Calculated properties

Compound; Symmetry; System; Theory; Remark; Result
Zn2Sn2SbAs3; C2; -; Boltzmann equation in r²SCAN+rVV10; -; "off-diagonal share of the lattice thermal conductivity at 300 K from r2SCAN Boltzmann transport 0.82 %; anisotropy factor κ_lat(max)/κ_lat(min) at T = 300 K from the BTE with the r2SCAN meta-GGA 1.08; lowest principal lattice thermal conductivity at 300 K from the phonon Boltzmann equation with r2SCAN force constants 12.41 W m-1 K-1; mean phonon Γ/ω (r2SCAN+vdW, 300 K) 1.0 %; directionally averaged lattice thermal conductivity κ_L at 300 K from the r2SCAN phonon BTE 13.02 W m-1 K-1"
triplite Mn2(PO4)F; -; -; r²SCAN+U; -; compression modulus 111 GPa
rhombohedral MgHgTe2; #160; -; derived from AMSET without the carriers' screening of phonons (r²SCAN's bands fitted to HSE06's, with spin-orbit coupling), and from the phonons' Boltzmann equation (r²SCAN+rVV10); -; n-type zT_max at 600 K with κ_lat extrapolated from 300 K 0.275
trigonal TiCo3Ga2; #164; -; r2SCAN; -; "chroma C* 1; CIELAB lightness 75.5; a* (redness/greenness) 0.00; CIE 1976 colour parameter b* -1; lowest of the three principal plasma energies 1.39 eV; second-largest principal plasma energy ħω_p as a fraction of the largest 0.82"
trigonal InSiS3; #162; gap: HSE06, wavelength: 589, thickness: 500; r²SCAN with independent particles and HSE06's gap, where absorption reaches 1 per μm; by direct transitions alone, 0.44 eV above the indirect gap; absorption onset (α = 1 μm⁻¹) 3.00 eV
tetragonal Be4Te3Se; #121; temperature: 300; r²SCAN+rVV10; -; "lattice thermal conductivity along the most conductive direction at 300 K (BTE, r2SCAN) 42.76 W m-1 K-1; isotopically pure average lattice thermal conductivity at 300 K (r2SCAN, BTE) 63.46 W m-1 K-1; four-phonon scattering fraction for heat-carrying modes at 300 K from the Boltzmann transport equation with r2SCAN 6.6 %; phonon mean free path at 50% cumulative lattice thermal conductivity at 300 K (BTE, r2SCAN) 153.9 nm; r2SCAN phonon thermal conductivity in the a direction at 300 K from Boltzmann transport theory 42.76 W m-1 K-1; b-axis lattice thermal conductivity at 300 K from the Boltzmann transport equation with r2SCAN 42.76 W m-1 K-1"
tetragonal HgZnTe2; #122; -; AMSET without the carriers' screening of phonons (r²SCAN's bands fitted to HSE06's, with spin-orbit coupling); -; "thermoelectric power from AMSET for 10¹⁹ electrons/cm³ at 900 K -136 μV K⁻¹; polar optical phonon scattering rate of electrons in the pure crystal at 900 K 78.3 per ps; POP share of the total electron scattering rate at 900 K (pure crystal) 94 %"
Sc5O5N; Cm; -; r2SCAN; -; "ρ 4.10 g/cm^3; energy above the convex hull of competing phases 103 meV per atom; E_coh 6.80 eV per atom; DOS at E_F 0.32 per eV per atom"
cubic MgSc2O4; #227; -; r2SCAN; -; "ρ 3.54 g/cm^3; energy above the convex hull of competing phases 45 meV per atom; E_coh 6.58 eV per atom"
K3BiO3; P213; -; r2SCAN; -; high-frequency dielectric constant ε_∞ (r2SCAN) 3.12
tetragonal CuMnBr4; #82; -; r2SCAN; -; E_f -0.78 eV per atom
monoclinic Bi2W3O12; #14; -; HSE06; -; calculated E_g 4.45 eV